Simulation summary

According to DFT-r2SCAN, B2AsSb [R3m] (-3% uniaxial strain along [1-100]) has an energy relative to the unstrained structure of 11.80 meV/atom and a uniaxial stress (tension positive) of -7.938 GPa. At the DFT-PBEsol level, Na$_{4}$H$_{2}$O$_{2}$BrCl [Pm] (uniaxial strain ε = -1% along [010]) shows an energy relative to the unstrained structure of 0.290 meV/atom and a uniaxial stress (tension positive) of -0.590 GPa. At the r2SCAN+D3(BJ) level, Sr$_{2}$TeI$_{2}$ [P$\bar{3}$m1] (-1% (0001) biaxial strain) shows an energy relative to the unstrained structure of 1.008 meV/atom and an avg. in-plane stress (+ = tension) of -0.386 GPa. At the rSCAN level, ScAlN$_{2}$ [Pmmn] (uniaxial strain ε = -1.5% along [100]) shows an energy relative to the unstrained structure of 3.607 meV/atom and a uniaxial stress (tension positive) of -7.770 GPa. According to DFT-r2SCAN, Cu$_{4}$Zn$_{2}$Si$_{2}$Se$_{5}$S$_{3}$ [P1] (sheared by +6.75% between the [001] and [100] axes) has an energy relative to the unstrained structure of 8.128 meV/atom and a shear stress of 1.930 GPa. According to SCAN, zinc-blende CdTe [F-43m] (+1.12% shear strain between [001] and [110]) has an energy relative to the unstrained structure of 0.175 meV/atom and a shear stress of 0.182 GPa. According to DFT-r2SCAN, rock-salt PbSe [Fm-3m] (-3.6% uniaxial strain along [111]) has an energy relative to the unstrained structure of 5.707 meV/atom and a uniaxial stress (tension positive) of -1.657 GPa. According to optB88-vdW, wurtzite ZnTe [P63mc] (+1.5% biaxial strain in the (10-10) plane, other dimensions held) has an energy relative to the unstrained structure of 4.019 meV/atom and an avg. in-plane stress (+ = tension) of 1.432 GPa.